r²SCAN predicts that AgSc5S8 (space group F-43m) (remark: signs depend on the cell's orientation) has an ions' part of the Pockels coefficient (r41) of 0.74 pm/V.
r²SCAN and r²SCAN+rVV10 gives BiCa₂OSbSr₂ (space group I4mm) (remark: signs depend on the cell's orientation) an ions' part of the Pockels coefficient (r13) of 1.17 pm/V, an ions' part of the Pockels coefficient (r51) of 0.09 pm/V and an ions' part of the Pockels coefficient (r33) of 0.24 pm/V.
r²SCAN predicts that BaSiTeO6 (space group P312) (remark: signs depend on the cell's orientation) has an ions' part of the Pockels coefficient (r22) of 0.39 pm/V and an ions' part of the Pockels coefficient (r41) of 0.20 pm/V.
r²SCAN predicts that Sr2Zn2O2TeS (space group P3m1) (remark: signs depend on the cell's orientation) has an ions' part of the Pockels coefficient (r33) of -1.43 pm/V, an ions' part of the Pockels coefficient (r51) of -0.58 pm/V, an ions' part of the Pockels coefficient (r13) of -0.42 pm/V and an ions' part of the Pockels coefficient (r22) of 0.39 pm/V.
r²SCAN gives Li2SrSnS4 (space group I-42m) (remark: signs depend on the cell's orientation) an ions' part of the Pockels coefficient (r63) of 0.83 pm/V and an ions' part of the Pockels coefficient (r41) of 0.28 pm/V.
r²SCAN gives AgZn2InS4 (space group I-42m) (remark: signs depend on the cell's orientation) an ions' part of the Pockels coefficient (r41) of 1.14 pm/V and an ions' part of the Pockels coefficient (r63) of 0.85 pm/V.
r²SCAN predicts that Cu₆S₈TaV (space group P4̄m2) (remark: signs depend on the cell's orientation) has an ions' part of the Pockels coefficient (r51) of -0.17 pm/V and an ions' part of the Pockels coefficient (r13) of -0.19 pm/V.
r²SCAN predicts that PbReO4Cl (space group Pmn21) (remark: signs depend on the cell's orientation) has an ions' part of the Pockels coefficient (r51) of 9.51 pm/V, an ions' part of the Pockels coefficient (r33) of 6.45 pm/V, an ions' part of the Pockels coefficient (r42) of 2.50 pm/V, an ions' part of the Pockels coefficient (r23) of 2.20 pm/V and an ions' part of the Pockels coefficient (r13) of 0.93 pm/V.
r²SCAN and r²SCAN+rVV10 gives P₂Se₆Sn (space group R3) (remark: signs depend on the cell's orientation) an ions' part of the Pockels coefficient (r33) of 0.72 pm/V, an ions' part of the Pockels coefficient (r22) of 0.22 pm/V, an ions' part of the Pockels coefficient (r11) of 0.05 pm/V, an ions' part of the Pockels coefficient (r51) of 0.26 pm/V, an ions' part of the Pockels coefficient (r41) of 0.11 pm/V and an ions' part of the Pockels coefficient (r13) of 0.18 pm/V.
r²SCAN gives BaCu2SiSeS3 (space group P1) (remark: signs depend on the cell's orientation) an ions' part of the Pockels coefficient (r32) of 0.69 pm/V, an ions' part of the Pockels coefficient (r22) of -0.31 pm/V, an ions' part of the Pockels coefficient (r53) of 0.80 pm/V, an ions' part of the Pockels coefficient (r43) of 0.12 pm/V, an ions' part of the Pockels coefficient (r31) of 0.36 pm/V and an ions' part of the Pockels coefficient (r61) of -0.36 pm/V.
r²SCAN and r²SCAN+rVV10 predicts that C2H6KN4O4P (space group Fdd2) (remark: signs depend on the cell's orientation) has an ions' part of the Pockels coefficient (r42) of 0.86 pm/V, an ions' part of the Pockels coefficient (r13) of -0.88 pm/V, an ions' part of the Pockels coefficient (r51) of -0.67 pm/V, an ions' part of the Pockels coefficient (r23) of 0.13 pm/V and an ions' part of the Pockels coefficient (r33) of -0.03 pm/V.
r²SCAN and r²SCAN+rVV10 predicts that Mg₂SeTe (space group P3m1) (remark: signs depend on the cell's orientation) has an ions' part of the Pockels coefficient (r33) of -1.70 pm/V, an ions' part of the Pockels coefficient (r13) of 0.22 pm/V, an ions' part of the Pockels coefficient (r22) of 0.06 pm/V and an ions' part of the Pockels coefficient (r51) of 0.33 pm/V.
r²SCAN and r²SCAN+rVV10 gives Ba2MgZrS5 (space group Cmc21) (remark: signs depend on the cell's orientation) an ions' part of the Pockels coefficient (r51) of 1.64 pm/V, an ions' part of the Pockels coefficient (r13) of 0.88 pm/V, an ions' part of the Pockels coefficient (r33) of 0.69 pm/V, an ions' part of the Pockels coefficient (r23) of 0.50 pm/V and an ions' part of the Pockels coefficient (r42) of 0.47 pm/V.
r²SCAN gives beryllium monosulfide (space group P6₃mc) (remark: signs depend on the cell's orientation) an ions' part of the Pockels coefficient (r33) of 0.85 pm/V, an ions' part of the Pockels coefficient (r13) of -0.40 pm/V and an ions' part of the Pockels coefficient (r51) of -0.40 pm/V.
r²SCAN predicts that AgBO₄Si (space group I4̄) (remark: signs depend on the cell's orientation) has an ions' part of the Pockels coefficient (r51) of 0.52 pm/V, an ions' part of the Pockels coefficient (r13) of 0.37 pm/V, an ions' part of the Pockels coefficient (r63) of -0.08 pm/V and an ions' part of the Pockels coefficient (r41) of -0.09 pm/V.
r²SCAN gives Bi₂CaO₆Sn (space group R3) (remark: signs depend on the cell's orientation) an ions' part of the Pockels coefficient (r51) of -11.5 pm/V, an ions' part of the Pockels coefficient (r13) of -10.8 pm/V, an ions' part of the Pockels coefficient (r33) of -10.3 pm/V, an ions' part of the Pockels coefficient (r22) of -7.16 pm/V, an ions' part of the Pockels coefficient (r41) of -3.78 pm/V and an ions' part of the Pockels coefficient (r11) of -3.34 pm/V.
r²SCAN gives Al₄CdP₄Se (space group R3m) (remark: signs depend on the cell's orientation) an ions' part of the Pockels coefficient (r33) of 0.38 pm/V, an ions' part of the Pockels coefficient (r22) of -0.20 pm/V, an ions' part of the Pockels coefficient (r51) of -0.05 pm/V and an ions' part of the Pockels coefficient (r13) of -0.25 pm/V.
r²SCAN predicts that Na4BeAlSi4O12Cl (space group I-4) (remark: signs depend on the cell's orientation) has an ions' part of the Pockels coefficient (r63) of 0.00 pm/V, an ions' part of the Pockels coefficient (r41) of 0.02 pm/V, an ions' part of the Pockels coefficient (r13) of -0.08 pm/V and an ions' part of the Pockels coefficient (r51) of 0.02 pm/V.
r²SCAN and r²SCAN+rVV10 gives Al₅AuTe₈ (space group P4̄2m) (remark: signs depend on the cell's orientation) an ions' part of the Pockels coefficient (r63) of 1.07 pm/V and an ions' part of the Pockels coefficient (r41) of 0.37 pm/V.
r²SCAN gives GeHg₂P₄Si (space group I4̄) (remark: signs depend on the cell's orientation) an ions' part of the Pockels coefficient (r63) of -1.11 pm/V, an ions' part of the Pockels coefficient (r41) of -0.17 pm/V, an ions' part of the Pockels coefficient (r51) of -0.09 pm/V and an ions' part of the Pockels coefficient (r13) of -0.19 pm/V.
r²SCAN and r²SCAN+rVV10 gives Sr2MgSb2 (space group Cmc21) (remark: signs depend on the cell's orientation) an ions' part of the Pockels coefficient (r23) of 1.16 pm/V, an ions' part of the Pockels coefficient (r42) of 0.48 pm/V, an ions' part of the Pockels coefficient (r51) of -0.13 pm/V, an ions' part of the Pockels coefficient (r33) of -0.61 pm/V and an ions' part of the Pockels coefficient (r13) of 0.62 pm/V.
r²SCAN and r²SCAN+rVV10 gives Ba₂GeS₅ (space group Cm) (remark: signs depend on the cell's orientation) an ions' part of the Pockels coefficient (r33) of 3.99 pm/V, an ions' part of the Pockels coefficient (r62) of 1.87 pm/V, an ions' part of the Pockels coefficient (r21) of 1.03 pm/V, an ions' part of the Pockels coefficient (r11) of 2.18 pm/V, an ions' part of the Pockels coefficient (r13) of -1.36 pm/V and an ions' part of the Pockels coefficient (r23) of -0.59 pm/V.
r²SCAN gives Ba₂MoO₅ (space group Pna2₁) (remark: signs depend on the cell's orientation) an ions' part of the Pockels coefficient (r33) of 8.12 pm/V, an ions' part of the Pockels coefficient (r13) of 3.17 pm/V, an ions' part of the Pockels coefficient (r23) of 2.40 pm/V, an ions' part of the Pockels coefficient (r42) of 0.54 pm/V and an ions' part of the Pockels coefficient (r51) of 0.62 pm/V.
r²SCAN gives GaAl(PO4)2 (space group C2) (remark: signs depend on the cell's orientation) an ions' part of the Pockels coefficient (r61) of 0.29 pm/V, an ions' part of the Pockels coefficient (r32) of -0.44 pm/V, an ions' part of the Pockels coefficient (r63) of 0.32 pm/V, an ions' part of the Pockels coefficient (r12) of 0.06 pm/V, an ions' part of the Pockels coefficient (r41) of 0.15 pm/V and an ions' part of the Pockels coefficient (r43) of -0.03 pm/V.
r²SCAN gives wurtzite BAs (space group P63mc) (remark: signs depend on the cell's orientation) an ions' part of the Pockels coefficient (r33) of -0.20 pm/V, an ions' part of the Pockels coefficient (r13) of 0.04 pm/V and an ions' part of the Pockels coefficient (r51) of 0.06 pm/V.
r²SCAN predicts that Li₂O₆SnTe (space group Pnn2) (remark: signs depend on the cell's orientation) has an ions' part of the Pockels coefficient (r13) of 0.49 pm/V, an ions' part of the Pockels coefficient (r51) of 0.50 pm/V, an ions' part of the Pockels coefficient (r42) of -0.14 pm/V, an ions' part of the Pockels coefficient (r23) of 0.04 pm/V and an ions' part of the Pockels coefficient (r33) of 0.09 pm/V.
r²SCAN and r²SCAN+rVV10 predicts that In2Se3 (space group I41md) (remark: signs depend on the cell's orientation) has an ions' part of the Pockels coefficient (r33) of -0.57 pm/V, an ions' part of the Pockels coefficient (r51) of -1.12 pm/V and an ions' part of the Pockels coefficient (r13) of 0.03 pm/V.
r²SCAN gives Hf₇O₁₆Ti (space group P1) (remark: signs depend on the cell's orientation) an ions' part of the Pockels coefficient (r32) of 8.12 pm/V, an ions' part of the Pockels coefficient (r31) of -5.18 pm/V, an ions' part of the Pockels coefficient (r62) of 4.19 pm/V, an ions' part of the Pockels coefficient (r21) of 2.97 pm/V, an ions' part of the Pockels coefficient (r11) of 2.85 pm/V and an ions' part of the Pockels coefficient (r61) of -2.07 pm/V.
r²SCAN predicts that CuGeInS₄ (space group I4̄) (remark: signs depend on the cell's orientation) has an ions' part of the Pockels coefficient (r51) of -0.01 pm/V, an ions' part of the Pockels coefficient (r13) of 0.27 pm/V, an ions' part of the Pockels coefficient (r41) of -1.41 pm/V and an ions' part of the Pockels coefficient (r63) of -1.09 pm/V.
r²SCAN gives Al₂Ca₄MgO₁₄Si₃ (space group P1) (remark: signs depend on the cell's orientation) an ions' part of the Pockels coefficient (r53) of 0.68 pm/V, an ions' part of the Pockels coefficient (r33) of 0.66 pm/V, an ions' part of the Pockels coefficient (r31) of 0.44 pm/V, an ions' part of the Pockels coefficient (r23) of 0.48 pm/V, an ions' part of the Pockels coefficient (r12) of 0.38 pm/V and an ions' part of the Pockels coefficient (r43) of -0.31 pm/V.
r²SCAN gives wurtzite magnesium monosulfide (space group P6₃mc) (remark: signs depend on the cell's orientation) an ions' part of the Pockels coefficient (r33) of 1.44 pm/V, an ions' part of the Pockels coefficient (r13) of -0.51 pm/V and an ions' part of the Pockels coefficient (r51) of -0.44 pm/V.
r²SCAN and r²SCAN+rVV10 gives Mg₄STe₃ (space group Pmn2₁) (remark: signs depend on the cell's orientation) an ions' part of the Pockels coefficient (r33) of -1.20 pm/V, an ions' part of the Pockels coefficient (r51) of 0.28 pm/V, an ions' part of the Pockels coefficient (r42) of 0.31 pm/V, an ions' part of the Pockels coefficient (r23) of 0.33 pm/V and an ions' part of the Pockels coefficient (r13) of 0.38 pm/V.